PBEsol run on GePtS2Se2, 2D sheet finished: E_vac − E_CBM = 4.75 eV
PBEsol run on 2H-SiC (space group P63mc), (10-10) surface, 8.0 Å film, hydrogen-capped finished: E_vac − E_CBM = 2.15 eV
r²SCAN run on In3Ga2P2As3 (11-20) (space group R3m, #160), 6.2 Å thick film finished: E_vac − E_CBM = 4.57 eV
LDA run on HfSSe, 2D sheet finished: E_vac − E_CBM = 5.40 eV